Computed values

We ran r²SCAN on a lithium–vacancy defect pair (Li_Zn–Vac_In) in IGZO in P2/m (with an ordered cation distribution, In sublattice site surrounded by 6 O at 2.19 Å on average, net spin moment 2 μB when the charge is -2 and 1 μB when it is -3) (remark: one charge is never the lowest (negative U); the pair isn't bound at some charges; such energies were too low in their lab check) and found that its classical (Franck-Condon) emission energy for radiative electron capture at charge -2 is 0.65 eV and its vertical photoionization energy for hole emission from charge state -2 is 1.14 eV. When NF3 on clean Ge(100)-p(2×2) with buckled dimers (molecular adsorption, coverage 0.78 nm⁻²) is calculated with r²SCAN+rVV10 (remark: at best metastable, as a reacted form is lower in r2SCAN+rVV10), the shortest N-Ge bond length between adsorbate and surface is 2.57 Å and the largest change in fluorine-nitrogen bond length on adsorption is -0.010 Å.